DFT results

PdUSe₃ (Pnma)
functional: r2SCAN
E_form: -1.09 eV/atom

Pb2P2Se6 (P21/c)
functional: r2SCAN+rVV10
E_form: -0.41 eV/atom

Y₃Mg₃CuZnAl (P6̄)
functional: r2SCAN
E_form: -0.30 eV/atom

MgRuRhSb (F4̄3m)
functional: r2SCAN
E_form: -0.41 eV/atom